When tetragonal AlPd9Mn2 (P4/mmm) is calculated with DFT (r2SCAN), the abs(CQ) for Al is 0.886 MHz and the highest zero-field quadrupole resonance frequency of the Al nuclei is 0.266 MHz. When monoclinic ZrBaK5As4 (Cc) is calculated with r2SCAN+rVV10, the abs(CQ) for Zr is 7.93 MHz and the highest zero-field quadrupole resonance frequency of the Zr nuclei is 2.19 MHz. We ran r2SCAN+rVV10 on triclinic C18H14F4N2O2 (P-1) and found that its abs(CQ) for N is 3.89 MHz and its highest zero-field quadrupole resonance frequency of the N nuclei is 3.11 MHz. We ran DFT (r2SCAN) on SrLaPd2P2 (P63/mmc) and found that its abs(CQ) for La is 25.5 MHz, its highest zero-field quadrupole resonance frequency of the La nuclei is 5.45 MHz, its Vzz at the P nucleus is -4.25 ×10²¹ V/m² and its asymmetry parameter of the electric field gradient at P is 0.00. When monoclinic MnBaP2O7 (P21/c) is calculated with r2SCAN+U, the abs(CQ) for Mn is 54.1 MHz and the highest zero-field quadrupole resonance frequency of the Mn nuclei is 16.1 MHz. We ran DFT (r2SCAN) on LiY2MnS5 (Cmc21) and found that its abs(CQ) for Mn is 24.8 MHz and its highest zero-field quadrupole resonance frequency of the Mn nuclei is 7.36 MHz. We ran DFT (r2SCAN) on tetragonal ZrCsF5 (P4/mmm) and found that its abs(CQ) for Zr is 68.5 MHz and its highest zero-field quadrupole resonance frequency of the Zr nuclei is 20.5 MHz. When tetragonal Ti4Sr3BaO12 (I4mm) is calculated with DFT (r2SCAN), the abs(CQ) for Ti is 4.72 MHz and the highest zero-field quadrupole resonance frequency of the Ti nuclei is 0.990 MHz. We ran DFT (r2SCAN) on rhombohedral lanthanum molybdenum sulfide (LaMo6S8) (R-3) and found that its abs(CQ) for Mo is 1.74 MHz and its highest zero-field quadrupole resonance frequency of the Mo nuclei is 0.485 MHz. When triclinic C16H22STi (P-1) is calculated with r2SCAN+rVV10, the abs(CQ) for S is 29.1 MHz and the highest zero-field quadrupole resonance frequency of the S nuclei is 14.7 MHz. We ran DFT (r2SCAN) on trigonal Cu2MgYGe2 (P-3m1) and found that its abs(CQ) for Ge is 37.3 MHz and its highest zero-field quadrupole resonance frequency of the Ge nuclei is 6.22 MHz. We ran r2SCAN+rVV10 on trigonal ZrInKBr6 (P-31c) and found that its abs(CQ) for In is 40.9 MHz, its highest zero-field quadrupole resonance frequency of the In nuclei is 6.82 MHz, its Vzz at the Zr nucleus is 0.32 ×10²¹ V/m², its asymmetry parameter of the electric field gradient at Zr is 0.00, its abs(CQ) for Zr is 1.36 MHz and its highest zero-field quadrupole resonance frequency of the Zr nuclei is 0.407 MHz. When CaIn2F8 (C2/m) is calculated with DFT (r2SCAN), the abs(CQ) for In is 320 MHz and the highest zero-field quadrupole resonance frequency of the In nuclei is 51.2 MHz. When monoclinic AlN2H6I3 (C2/m) is calculated with r2SCAN+rVV10, the abs(CQ) for N is 1.93 MHz and the highest zero-field quadrupole resonance frequency of the N nuclei is 1.47 MHz. When tetragonal MoTiRb2N4 (I-4) is calculated with DFT (r2SCAN), the abs(CQ) for Mo is 0.669 MHz, the highest zero-field quadrupole resonance frequency of the Mo nuclei is 0.201 MHz, the Vzz at the N nucleus is -1.52 ×10²¹ V/m², the asymmetry parameter of the electric field gradient at N is 0.36, the abs(CQ) for N is 0.753 MHz and the highest zero-field quadrupole resonance frequency of the N nuclei is 0.632 MHz. When tetragonal Ru3VTa4 (P4/mmm) is calculated with DFT (r2SCAN), the abs(CQ) for V is 0.402 MHz and the highest zero-field quadrupole resonance frequency of the V nuclei is 0.086 MHz. When tetragonal Mg2LaSb2 (I4/mmm) is calculated with r2SCAN+rVV10, the abs(CQ) for Mg is 0.954 MHz, the highest zero-field quadrupole resonance frequency of the Mg nuclei is 0.286 MHz, the Vzz at the Sb nucleus is 10.1 ×10²¹ V/m², the asymmetry parameter of the electric field gradient at Sb is 0.00, the abs(CQ) for Sb is 132 MHz and the highest zero-field quadrupole resonance frequency of the Sb nuclei is 39.6 MHz. We ran r2SCAN+rVV10 on C28H28CoN2O6 (P-1) and found that its abs(CQ) for Co is 118 MHz and its highest zero-field quadrupole resonance frequency of the Co nuclei is 23.7 MHz. When tetragonal Rh2VNb (P4/mmm) is calculated with DFT (r2SCAN), the abs(CQ) for V is 2.24 MHz, the highest zero-field quadrupole resonance frequency of the V nuclei is 0.478 MHz, the Vzz at the Rh nucleus is 2.64 ×10²¹ V/m² and the asymmetry parameter of the electric field gradient at Rh is 0.07. When orthorhombic Ga4CaSrO8 (Imm2) is calculated with DFT (r2SCAN), the abs(CQ) for Ca is 3.73 MHz, the highest zero-field quadrupole resonance frequency of the Ca nuclei is 0.744 MHz, the Vzz at the Ga nucleus is -2.46 ×10²¹ V/m², the asymmetry parameter of the electric field gradient at Ga is 0.71, the abs(CQ) for Ga is 10.2 MHz and the highest zero-field quadrupole resonance frequency of the Ga nuclei is 5.51 MHz. When rhombohedral PtPd8Ca2Sr (R-3m) is calculated with DFT (r2SCAN), the abs(CQ) for Ca is 0.600 MHz and the highest zero-field quadrupole resonance frequency of the Ca nuclei is 0.129 MHz. We ran r2SCAN+rVV10 on CaYInCl6 (P-31c) and found that its abs(CQ) for Cl is 7.06 MHz and its highest zero-field quadrupole resonance frequency of the Cl nuclei is 3.77 MHz. We ran DFT (r2SCAN) on hexagonal Zn7Sr3Ba2 (P-62m) and found that its abs(CQ) for Sr is 29.7 MHz and its highest zero-field quadrupole resonance frequency of the Sr nuclei is 4.79 MHz. We ran DFT (r2SCAN) on monoclinic NiBaGe (C2/m) and found that its abs(CQ) for Ni is 13.9 MHz, its highest zero-field quadrupole resonance frequency of the Ni nuclei is 7.02 MHz, its Vzz at the Ge nucleus is 10.8 ×10²¹ V/m², its asymmetry parameter of the electric field gradient at Ge is 0.82, its abs(CQ) for Ge is 51.0 MHz and its highest zero-field quadrupole resonance frequency of the Ge nuclei is 8.01 MHz. When CsRb3Zn2Pb2 (Pm) is calculated with DFT (r2SCAN), the abs(CQ) for Zn is 34.7 MHz and the highest zero-field quadrupole resonance frequency of the Zn nuclei is 10.2 MHz. When triclinic C6H7BrClN (P-1) is calculated with r2SCAN+rVV10, the abs(CQ) for Br is 43.4 MHz, the highest zero-field quadrupole resonance frequency of the Br nuclei is 24.4 MHz, the Vzz at the Cl nucleus is 35.4 ×10²¹ V/m², the asymmetry parameter of the electric field gradient at Cl is 0.15, the abs(CQ) for Cl is 69.9 MHz and the highest zero-field quadrupole resonance frequency of the Cl nuclei is 35.1 MHz. We ran DFT (r2SCAN) on Ca2NiZn7 (P-4m2) and found that its abs(CQ) for Ni is 4.63 MHz and its highest zero-field quadrupole resonance frequency of the Ni nuclei is 2.32 MHz. We ran DFT (r2SCAN) on orthorhombic Sn4PdLa (Cmcm) and found that its abs(CQ) for Pd is 13.4 MHz and its highest zero-field quadrupole resonance frequency of the Pd nuclei is 3.93 MHz. We ran DFT (r2SCAN) on tetragonal ZnPd9V2 (P4/mmm) and found that its abs(CQ) for Zn is 2.56 MHz and its highest zero-field quadrupole resonance frequency of the Zn nuclei is 0.767 MHz. We ran DFT (r2SCAN) on orthorhombic BiGaSc4O (Cmcm) and found that its abs(CQ) for Bi is 39.0 MHz, its highest zero-field quadrupole resonance frequency of the Bi nuclei is 6.46 MHz, its Vzz at the O nucleus is 2.83 ×10²¹ V/m², its asymmetry parameter of the electric field gradient at O is 0.02, its abs(CQ) for O is 1.75 MHz and its highest zero-field quadrupole resonance frequency of the O nuclei is 0.526 MHz. When orthorhombic AlCuSeS (I212121) is calculated with DFT (r2SCAN), the abs(CQ) for S is 7.81 MHz and the highest zero-field quadrupole resonance frequency of the S nuclei is 4.16 MHz. When BaPdSb (I41md) is calculated with r2SCAN+rVV10, the abs(CQ) for Pd is 157 MHz, the highest zero-field quadrupole resonance frequency of the Pd nuclei is 47.1 MHz, the Vzz at the Sb nucleus is -8.28 ×10²¹ V/m², the asymmetry parameter of the electric field gradient at Sb is 0.33, the abs(CQ) for Sb is 109 MHz and the highest zero-field quadrupole resonance frequency of the Sb nuclei is 31.9 MHz.